Computed values

With HSE06, we obtain for a (001) slab of V₈Mo₃ (C2/m) (slab thickness = 11.3 Å) a computed energy band gap of 0.0 eV. With HSE06, we obtain for Ba4SrAu5 (P4/mmm) a computed energy band gap of 0.0 eV. With optB88-vdW, we obtain for a (112̄0) slab of TiNbMo (P3m1) (slab thickness = 8.9 Å) a computed energy band gap of 0.0 eV. Calculations on the (110) surface of Ga2Al3O8 (C2/m) (14.5 Å film) with HSE06 yield a computed energy band gap of 0.0 eV.